Cu at the (10-13)[1-210] symmetric tilt grain boundary in hcp Ru (substitutional solute on the Ru site, 4.5 atoms nm⁻²) was studied in r2SCAN, where its minimum Cu–Ru separation equals 2.49 Å, its d_min(Cu-Cu) equals 2.70 Å, its net atomic charge of the Cu solute from Bader analysis equals 0.06 e and its normal expansion relative to the clean grain boundary equals -0.06 Å.
Within r2SCAN, an O atom (bonded to 2 In, 1 Ga and 1 Zn; 3.81 Å from the defect) at interstitial H (charge -1; as H on metal; nearest metals Zn at 1.6 Å, Zn at 1.7 Å, In at 3.2 Å, In at 3.2 Å and Ga at 3.3 Å) in amorphous InGaZnO4 (a-InGaZnO4) (remark: not checked against measurements; a learned potential made the glass; usually not the lowest form at this charge; without the cell's charged background, about 0.2 eV higher per unit of positive charge; with the core hole its sign may differ) is found to have an initial-state O 1s core-level binding energy shift relative to the O average in the defect-free film of 0.50 eV and an initial-state O 1s core-level shift (CLS) from the same atom's binding energy in the pristine structure of 0.04 eV.
Within ωB97M-V/SMD//B3LYP-D4, the aqueous-phase reaction of HF2⁻ with the hydrogen-terminated Si10 cage that cleaves the SiHF-Si bond at an edge site representing the (100) surface (1 M etchant, 3 more waters treated explicitly, associative channel) (remark: this method missed its lab check; the change with temperature is unreliable; B3LYP-D4 and ωB97M-V disagree, so the saddle may be misplaced) is found to have a Gibbs energy of activation at 80 °C taken as the largest increase from the reactants or any preceding minimum of 71.3 kJ/mol and a lg(k/s⁻¹) per bond from Eyring theory at 80 °C and c(etchant) = 1 mol/L of 2.3.
Interstitial Ti in zinc-blende AlP (space group F-43m) was studied in r2SCAN with HSE06 band edges (remark: a lower state may be missing; less sure for a partly filled d or f shell; an unsure finite-size correction; a charge may not be stable), where its (2+/3+) thermodynamic transition level above the valence band edge equals 0.32 eV and its (2+/3+) thermodynamic transition level below the conduction band edge equals 1.97 eV.
Li_Ti substitutional defect in amorphous TiN (averaged over the different sites) was studied in r2SCAN (remark: not checked against measurements; a learned potential made the glass; sites were chosen for an easy hop of the host's atom), where its Eb(solute–V_Ti), neighbouring pair, positive for attraction equals -0.09 eV.
An O atom (bonded to 1 In and 2 Ga at 1.81 to 2.22 Å) in amorphous In-Ga-Zn-O (In:Ga:Zn = 1:4:1) (pristine structure from quench run 2) was studied in LAK on r2SCAN geometries (remark: such values missed their lab check; a learned potential made the glass), where its C_Q (e²qQ/h) of ¹⁷O equals 4.26 MHz.
Within HSE06, the vacancy-chlorine pair (Va_S–Cl_S) in cubic ZnS (in the lowest-energy configuration along its migration path) (remark: a rival form or path lies close; not checked against measurements) is found to have a relaxation volume ΔV_rel of the +1 charge state, Fermi energy at the valence band edge of -6.2 Å³ and a defect relaxation volume in charge state +1 at EF = E_CBM of 3.9 Å³.
An ordered monolayer of the carboxylic acid C13H10O2 (R-COOH → RCOO* + H*, R = biphenyl-4-yl, H* on a surface anion) on pristine Cu2O(111) (Γ = 3.23 molecules nm⁻², 1/cell) was studied in rev-vdW-DF2 (remark: this kind of calculation missed its lab check; such changes were mostly too negative; a non-stoichiometric surface may be more stable; protons moved, so the layer isn't quite the equation's product; includes a rearrangement of the surface), where its vacuum level shift ΔE_vac on coating, excluding band bending equals -1.56 eV.
AlMe2(OiPr) adsorbed on TiN(111), with a full layer of O in the places of the next N, and H on one O in three (associative (non-dissociative) adsorption at 1.08 nm⁻²) was studied in r2SCAN+rVV10 (remark: an idealized termination; at best metastable, as a reacted form is lower in r2SCAN+rVV10), where its E_def(surface) equals 0.01 eV, its adsorbate strain energy (distortion/interaction analysis) equals 0.01 eV, its interaction energy of adsorbate and substrate frozen in their adsorbed geometries equals -0.72 eV and its ΔEc,nl on adsorption (nonlocal dispersion term) equals -0.41 eV.
Methanethiol adsorbed on amorphous HfO2 with 6.7 OH per nm² (1.19 nm² cell) was studied in r2SCAN+rVV10 (remark: one patch of a glass that a learned potential made), where its dipole moment change per cell upon adsorption (positive end outward = positive) equals 0.07 e Å, its zero-point energy (ZPE) contribution to the adsorption energy equals 0.05 eV and its harmonic ΔS of adsorption at 250 °C and 1 bar equals -155 J/(mol K).
aqueous [Ru(CH3O3S)(H2O)5]²⁺ (octahedral, doublet, ligand bound by 1 sulfuryl O; ligand, in any protonation state: methanesulfonate) was studied in ωB97M-V/SMD//B3LYP-D4 with no outer waters, where its q_IAO(Ru) equals 1.42 e, its intrinsic atomic orbital charge on the methanesulfonate ligand equals -0.58 e, its ⟨q_IAO⟩ of the H₂O ligands equals 0.23 e, its intrinsic atomic orbital (IAO) charge of the most positive hydrogen equals 0.458 e and its spin population ρs(Ru) equals 0.91.
the Al adatom on Al-terminated D022 Al3Hf(112) (top atoms shifted to the lowest form found in the cut's own cell) was studied in RPBE + transition-state theory with r2SCAN vibrations (remark: the same calculation in r2SCAN missed its lab check on pure metals' adatoms; uses lower magnetic states in which it wasn't relaxed), where its log10 of the single-defect diffusivity transverse to [11-1] in cm² s⁻¹ at 300 °C equals -8.0, its log₁₀ δD (surface mass transport, cm³/s, 100 °C, across [11-1], stoichiometric) equals -25.0, its log₁₀ δD (surface mass transport, cm³/s, 300 °C, across [11-1], stoichiometric) equals -19.4 and its log₁₀ δD (surface mass transport, cm³/s, 400 °C, across [11-1], stoichiometric) equals -17.8.